First-principles data

hydroxylated (101) face of α-cristobalite SiO₂ with 4.9 OH nm⁻² present as single silanols, band of the Si-O stretch of OH bonded to Si (mixed with the bend of OH bonded to Si; motion of the slab's own bonds; 5 modes per cell) at the reacting site before the step O-H* + Si(nPr)Cl3 → O-SiCl3* + C3H8, 1.6 nm² supercell; rev-vdW-DF2 (remark: not checked against measurements); IR intensity per cell with the field normal to the surface 320 km/mol